DFT results

Within WC, SnSi3C2Ge2 (P3m1) is found to have a density of states within about 0.2 eV of the Fermi energy of 0.091 states/eV per atom.

Within PBE, C₂MoTa (P4/mmm) (-2% uniaxial strain along [110]) is found to have a density of states within about 0.2 eV of the Fermi energy of 0.474 states/eV per atom, a strain energy of 9.337 meV per atom and a uniaxial tensile stress (negative in compression) of -14.28 GPa.

face-centered cubic Pt was studied in rSCAN, where its density of states within about 0.2 eV of the Fermi energy equals 1.768 states/eV per atom and its average Fermi velocity equals 4.188 10⁵ m/s.

1T-CrSe₂ was studied in rev-vdW-DF2, where its density of states within about 0.2 eV of the Fermi energy equals 0.578 states/eV per atom, its average Fermi velocity equals 3.725 10⁵ m/s, its spin polarization near the Fermi level equals 71.04 % and its max. atomic spin moment ms equals 2.480 μ_B.

Within rSCAN, B2 CdY is found to have a density of states within about 0.2 eV of the Fermi energy of 0.880 states/eV per atom and an average Fermi velocity of 4.141 10⁵ m/s.

Within PBEsol, BaO₃Ta (Pm3̄m) is found to have a density of states within about 0.2 eV of the Fermi energy of 0.232 states/eV per atom.

Within SCAN, ZrTiN2 (P4/mmm) (-0.5% biaxial strain in the (110) plane) is found to have a density of states within about 0.2 eV of the Fermi energy of 0.390 states/eV per atom and an average Fermi velocity of 7.764 10⁵ m/s.

L10 PtZn (+0.5% biaxial strain in the (001) plane) was studied in revPBE, where its density of states within about 0.2 eV of the Fermi energy equals 0.215 states/eV per atom and its average Fermi velocity equals 11.17 10⁵ m/s.